CuLuO2 (P63/mmc, no. 194) by PBEsol => me* 0.65 m_e
C6H2B2Cl2O4 (P-1, no. 2), 6 GPa by rVV10 => me* 1.18 m_e
C2H7N3Se2 (P-1, no. 2) by r²SCAN => me* 1.46 m_e
CdKSe4SnTl (I222, no. 23) by LDA => me* 0.45 m_e
C5FeO5 (C2/c, no. 15), -1.2% (100) biaxial strain by r²SCAN+rVV10 => me* 3.62 m_e
SnI3F (Pnma), at 4.5 GPa by HSE06+D3(BJ) => me* 0.34 m_e
In6O12W (R-3, no. 148), +0.8% (10-10) biaxial strain by r²SCAN => me* 0.26 m_e
Ba2ZnMoO6 (Fm-3m) by PBEsol => me* 1.42 m_e
SrCu2O2 (I41/amd), +3% biaxial strain in the (100) plane by PBEsol => me* 0.32 m_e
C2Cl4N3P (Cmcm, no. 63), 2 GPa by r²SCAN+rVV10 => me* 2.94 m_e
Au2ZnSiS4 (I-4) by PBEsol => me* 0.12 m_e
Bi4Ni3PtTi3 (Cm, no. 8) by BEEF-vdW (remark: doubtful: the gap is so narrow that the bands may be inverted) => me* 0.59 m_e